Simulation summary

| formula | symmetry | system | method | cell volume per atom [Å3/atom] |
|---|---|---|---|---|
| beta1-Cu₃Al | - | - | EAM (force field) | 13.2 |
| trigonal ordered TiSnS₃.₅Se₀.₅ | P3m1, #156 | -1.6% uniaxial deformation along [11̄00] | PET-OMat-S+D3(BJ) (machine-learned potential) | 21.0 |